Simulation summary

w-AlN, nickel at the aluminum position, charge +1, spin 1, about C3v symmetry, nucleus: Ni with 4 N at 1.89 to 1.93 Å, part of the defect and with the most spin by PBEsol on HSE06 geometries (remark: not checked against measurements; may be spin-contaminated) → ⁶¹Ni quadrupole coupling constant 34.6 MHz
α-Al2O3 (R-3c, #167), nickel at an interstitial site, charge -1, spin 1/2, about C1 symmetry, nucleus: Ni with 3 O at 1.97 to 2.22 Å and 4 Al at 2.18 to 2.28 Å, part of the defect and with the most spin by DFT-HSE06 (remark: not checked against measurements; this charge is never the stable one) → ⁶¹Ni quadrupole coupling constant 25.2 MHz, η_Q 0.52
cassiterite (SnO2), nickel at the tin position, charge -1, spin 3/2, about D2h symmetry, nucleus: Ni with 6 O at 2.00 to 2.03 Å, part of the defect and with the most spin by DFT-HSE06 (remark: not checked against measurements; the ground state is unsure) → ⁶¹Ni quadrupole coupling constant -67.2 MHz, η_Q 0.09